Compound, Symmetry, System, Functional, Remark, Result
Na4(BH4)3Br, P2/c, (100) surface, band alignment in G0W0 (on r2SCAN's bands), -, ionisation potential of the most stable crystal face from one-shot GW 9.04 eV; depth of the G0W0 conduction band minimum below the vacuum level at the most stable surface -0.10 eV
Na2Ba3O4(0001), "P-3m1, No. 164", -, band alignment in G0W0 (on r2SCAN's bands), the crystal distorts in a learned potential, ionisation potential of the most stable crystal face from one-shot GW 3.55 eV; electron affinity from one-shot GW -1.14 eV
LaAl3O6(10-1), "C2/c, No. 15", -, band alignment in G0W0 (on r2SCAN's bands), -, ionisation potential of the most stable crystal face from one-shot GW 8.70 eV; depth of the G0W0 conduction band minimum below the vacuum level at the most stable surface 1.81 eV
gurimite (Ba3V2O8), -, (0001) surface, "G0W0 from r2SCAN, with the vacuum from r2SCAN", -, ionisation potential of the most stable crystal face from one-shot GW 5.87 eV; depth of the G0W0 conduction band minimum below the vacuum level at the most stable surface -0.28 eV
La4Y2O9, C2/m, (20-1) surface, "G0W0 from r2SCAN, with the vacuum from r2SCAN", about 0.5 eV less on a face of like energy, ionisation potential of the most stable crystal face from one-shot GW 6.91 eV
Na2SeO4(011), "Fddd, No. 70", -, band alignment in G0W0 (on r2SCAN's bands), -, ionisation potential of the most stable crystal face from one-shot GW 7.78 eV; electron affinity from one-shot GW 0.34 eV
Li2(NH3)2Te(001), "C2/m, No. 12", -, band alignment in G0W0 (on r2SCAN's bands), -, ionisation potential of the most stable crystal face from one-shot GW 4.22 eV; electron affinity from one-shot GW -0.07 eV
Ba2MgSe3(001), "Pnma, No. 62", -, band alignment in G0W0 (on r2SCAN's bands), from the mean of two faces 0.9 eV apart; about 0.6 eV less on a face of like energy, ionisation potential of the most stable crystal face from one-shot GW 6.00 eV; electron affinity from one-shot GW 2.36 eV
Cs12HfSiTe2F16(110), "Cmmm, No. 65", -, band alignment in G0W0 (on r2SCAN's bands), the crystal distorts in a learned potential, ionisation potential of the most stable crystal face from one-shot GW 4.06 eV; electron affinity from one-shot GW -0.77 eV
Ba3AlO3NHF(010), "Pnma, No. 62", -, band alignment in G0W0 (on r2SCAN's bands), about 0.7 eV more on a face of like energy, ionisation potential of the most stable crystal face from one-shot GW 3.49 eV; electron affinity from one-shot GW -2.13 eV
reedmergnerite (NaSi3BO8), -, (100) surface, band alignment in G0W0 (on r2SCAN's bands), -, ionisation potential of the most stable crystal face from one-shot GW 9.99 eV; electron affinity from one-shot GW 0.88 eV
Rb2CaZrO4(001), "Pbcm, No. 57", -, band alignment in G0W0 (on r2SCAN's bands), -, ionisation potential of the most stable crystal face from one-shot GW 2.82 eV; electron affinity from one-shot GW -3.48 eV